We ran HSE06 on FrCuF3 (C2/c) and found that its theoretical min. direct gap is 4.89 eV and its volumetric mass density is 5.65 g/cm3. We ran r2SCAN on Zn3Si2S7 (P42/mnm) and found that its theoretical min. direct gap is 3.70 eV. We ran HSE06 on LiFeSe2 (Pc) and found that its theoretical min. direct gap is 1.56 eV. We ran HSE06 on CdZnS2 (Pna21) and found that its theoretical min. direct gap is 2.73 eV. When Cs3Sn2Br9 (P3m1) is calculated with HSE06, the theoretical min. direct gap is 1.37 eV. We ran HSE06 on ordered Cs0.75Li0.25Pb (Cmcm) and found that its theoretical min. direct gap is 0.13 eV. When CsRb2KS4 (C2) is calculated with HSE06, the theoretical min. direct gap is 3.20 eV. We ran HSE06 on La2InS4Cl (Pbam) and found that its theoretical min. direct gap is 2.21 eV. We ran HSE06 on KSbO3 (R-3) and found that its theoretical min. direct gap is 4.90 eV, its volumetric mass density is 4.49 g/cm3 and its E_hull (compound itself excluded from the hull) is -87 meV atom⁻¹. We ran HSE06 on SrCd2Sb2 (P-3m1) and found that its theoretical min. direct gap is 0.67 eV. When Na2TiSe3 (C2/m) is calculated with HSE06+D3, the theoretical min. direct gap is 1.72 eV, the volumetric mass density is 4.39 g/cm3 and the E_hull (compound itself excluded from the hull) is -40 meV atom⁻¹. When SrCaOI2 (C2/m) is calculated with HSE06, the theoretical min. direct gap is 4.53 eV.